Computed values

When ThCd2 [P6/mmm] is calculated with r²SCAN, the N(EF) including spin-orbit coupling is 0.75 per eV per atom.